Formula	Space group	Case	Functional	Remark	Result
WMoS3Se	-	ultrathin sheet, ε_yy = +1.6%, other strain components zero, y in-plane and ⊥ shortest lattice vector	DFT-LDA	-	hole mass (harmonic mean over directions) 2.599 m_e
hafnium titanium carbide (Hf3TiC4)	Cmmm	-	DFT-LDA	-	density of states within about 0.2 eV of the Fermi level 0.144 states/eV per atom
HgV2P4O14	P-1	biaxial ε_∥ = -3%, (010) plane	DFT (r2SCAN)	-	largest spin moment on one atom 1.812 μB
intermetallic Th2Sn3Bi3	R-3m	+3% axial strain in the [0001] direction	DFT (r2SCAN)	doubtful	density of states within about 0.2 eV of the Fermi level 0.630 states/eV per atom; energy relative to the unstrained cell 4.710 meV/atom
AgSn3	Cmmm	-	SevenNet-l3i5 (machine-learned potential)	-	volume 26 Å³ per atom
NiSb	P63/mmc	on the lattice of PdSb	DFT (PBE)	-	calculated band gap 0.0 eV
lithium manganese fluoride (Li4MnF7)	F-43m	-	DFT (PBE)	-	largest spin moment on one atom 3.697 μB
intermetallic ScMn4Al8	I4/mmm	-	DFT (r2SCAN)	doubtful: it includes the strain energy of another functional's geometry	energy of formation -0.3 eV per atom